K2LiOCl in P4/mmm, No. 123 | r²SCAN shifted to the HSE06 gap | refractive index at long wavelengths 1.61 | electronic permittivity 2.59 | refractive index at 589 nm 1.63 | birefringence at long wavelengths 0.031 | birefringence at 589 nm 0.035 | Abbe number 31
NaTlPb2Cl8 (sodium thallium lead chloride) in P2/m, No. 10 | r²SCAN+rVV10 shifted to the HSE06 gap | refractive index at long wavelengths 1.99 | electronic permittivity 3.98 | refractive index at 589 nm 2.12 | birefringence at long wavelengths 0.032 | birefringence at 589 nm 0.081 | onset of direct absorption at 1 per μm 2.53 eV
BaSn2Te3 (barium tin telluride) in C2/c, No. 15 | r²SCAN+rVV10 shifted to the HSE06 gap | refractive index at long wavelengths 3.76 | electronic permittivity 14.1 | refractive index at 589 nm 4.96 | birefringence at long wavelengths 0.301 | birefringence at 589 nm 1.452 | onset of direct absorption at 1 per μm 1.39 eV
FeVSbO6 in P42nm, No. 102 | r²SCAN+U shifted to the HSE06 gap | refractive index at long wavelengths 2.26 | electronic permittivity 5.10 | refractive index at 589 nm 2.36 | birefringence at long wavelengths 0.099 | birefringence at 589 nm 0.102 | Abbe number 16
Ca2Mg(AsO4)2·2H2O in P21/c | r²SCAN shifted to the HSE06 gap | refractive index at long wavelengths 1.68 | electronic permittivity 2.84 | refractive index at 589 nm 1.70 | birefringence at long wavelengths 0.029 | birefringence at 589 nm 0.030 | Abbe number 61
Na3Cr3SiS8 in R-3m, No. 166 | r²SCAN shifted to the HSE06 gap | refractive index at long wavelengths 2.55 | electronic permittivity 6.51 | refractive index at 589 nm 2.81 | birefringence at long wavelengths 0.318 | birefringence at 589 nm 0.472 | onset of direct absorption at 1 per μm 2.70 eV
K3PaBr6 (potassium protactinium bromide) in P21/c, No. 14 | r²SCAN+rVV10 shifted to the HSE06 gap | refractive index at long wavelengths 1.74 | electronic permittivity 3.03 | refractive index at 589 nm 1.58 | birefringence at long wavelengths 0.011 | birefringence at 589 nm 0.195 | onset of direct absorption at 1 per μm 1.83 eV
CsBaCrCl6 in P312 | r²SCAN+U+rVV10 shifted to the HSE06 gap | refractive index at long wavelengths 1.65 | electronic permittivity 2.71 | refractive index at 589 nm 1.68 | birefringence at long wavelengths 0.021 | birefringence at 589 nm 0.022 | Abbe number 32
Na14Al4O13 (sodium aluminum oxide) in P21/c, No. 14 | r²SCAN shifted to the HSE06 gap | refractive index at long wavelengths 1.56 | electronic permittivity 2.43 | refractive index at 589 nm 1.58 | birefringence at long wavelengths 0.016 | birefringence at 589 nm 0.018 | Abbe number 33
NpHBr2 in P63/mmc, No. 194 | r²SCAN+rVV10 shifted to the HSE06 gap | refractive index at long wavelengths 2.06 | electronic permittivity 4.25 | refractive index at 589 nm 2.12 | birefringence at long wavelengths 0.099 | birefringence at 589 nm 0.120 | Abbe number 24
Ni3(BO3)2 in Pnnm, No. 58 | r²SCAN+U shifted to the HSE06 gap | refractive index at long wavelengths 1.86 | electronic permittivity 3.46 | refractive index at 589 nm 1.89 | birefringence at long wavelengths 0.033 | birefringence at 589 nm 0.037 | Abbe number 44
PuBr2Cl3 in Cm, No. 8 | r²SCAN+rVV10 shifted to the HSE06 gap | refractive index at long wavelengths 2.32 | electronic permittivity 5.38 | refractive index at 589 nm 2.14 | birefringence at long wavelengths 0.502 | birefringence at 589 nm 0.190 | onset of direct absorption at 1 per μm 1.45 eV
K5BaNbP4 (potassium barium niobium phosphide) in Cc, No. 9 | r²SCAN+rVV10 shifted to the HSE06 gap | refractive index at long wavelengths 2.44 | electronic permittivity 5.95 | refractive index at 589 nm 3.10 | birefringence at long wavelengths 0.076 | birefringence at 589 nm 0.205 | onset of direct absorption at 1 per μm 1.98 eV
(H3O)2HfF6 in P-3m1, No. 164 | r²SCAN+rVV10 shifted to the HSE06 gap | refractive index at long wavelengths 1.37 | electronic permittivity 1.87 | refractive index at 589 nm 1.37 | birefringence at long wavelengths 0.027 | birefringence at 589 nm 0.028 | Abbe number 94
CaLa2CoO6 (calcium lanthanum cobalt oxide) in P21/c, No. 14 | r²SCAN+U shifted to the HSE06 gap | refractive index at long wavelengths 2.25 | electronic permittivity 5.05 | refractive index at 589 nm 2.36 | birefringence at long wavelengths 0.033 | birefringence at 589 nm 0.037 | Abbe number 13
KBiSe2 in R-3m | r²SCAN+rVV10 shifted to the HSE06 gap | refractive index at long wavelengths 2.96 | electronic permittivity 8.78 | refractive index at 589 nm 3.52 | birefringence at long wavelengths 0.314 | birefringence at 589 nm 0.555 | onset of direct absorption at 1 per μm 2.28 eV